First-principles data

BaFeTeO<sub>6</sub>(11-20) surface (No. 149), 10.2 Å film by hybrid DFT (HSE06) → maximum local spin moment 3.415 Bohr magnetons
NbRhNi<sub>4</sub> (No. 216), hafnium incorporated on the niobium sublattice, 1 in 4 by DFT (PBEsol) → density of states within about 0.4 eV of the Fermi energy 1.232 states/eV per atom
Np<sub>2</sub>Pd<sub>2</sub>In (No. 127), tin incorporated on the indium sublattice, 1 in 6 by DFT (PBEsol) (remark: not the ground state) → a-axis length 7.488 Å, unit cell dimension c 3.790 Å, ⟨d⟩ from the doped site to its 4 NNs 2.948 Å, ΔV<sub>atom</sub>/V<sub>atom</sub> 0.005 %
IrO2 (Pa-3), Zn substituting for Ir, 1 in 16 by PET-MAD-S 1.6 (machine-learned potential) → substitution energy E<sub>sub</sub> -0.36 eV
MgAs<sub>2</sub>, (001)-oriented film, about 8 Å thick, with Sb for the outermost As by DFT (PBEsol) → ionisation energy 4.43 eV
Hf2TiNi2 (C2/m), Al substituting for Ni, 1 in 14 by DFT (PBEsol) → density of states within about 0.4 eV of the Fermi energy 1.058 states/eV per atom
HfGeTe, (100)-oriented film, about 10 Å thick by hybrid DFT (HSE06) → density of states within about 0.2 eV of the Fermi energy 0.215 states/eV per atom
Zr<sub>2</sub>TiGeO<sub>8</sub> (No. 3), antimony incorporated on the germanium sublattice, 1 in 4 by hybrid DFT (HSE06) (remark: doubtful: two programs disagree under PBEsol) → substitution energy E<sub>sub</sub> 1.92 eV